V_C near the interface of SiO2 on the 4H polytype of SiC, (11-20) face, in 4H-SiC, d = 2.3 Å from interface 1, site CN = 4 (Si) / HISS (remark: one site in one model; shallow levels aren't counted; the carrier is trapped on other atoms nearby; involves a charge that breaks a bond of the interface's own) / thermodynamically stable charge state with EF at the 4H-SiC valence band maximum 2 e / equilibrium defect charge with EF aligned to the bottom of the conduction band of 4H-SiC -2 e
O vacancy with added H near the interface of Al2O3 on the (0001) face of 4H-SiC, 0.8 Å into the a-Al2O3 from interface 1, (0001) Si face of 4H-SiC in contact with Al2O3 / TASK (remark: one site in one model; shallow levels aren't counted; includes a wider rearrangement of the stack) / thermodynamically stable charge state with EF at the 4H-SiC valence band maximum 1 e / equilibrium defect charge with EF aligned to the bottom of the conduction band of 4H-SiC -1 e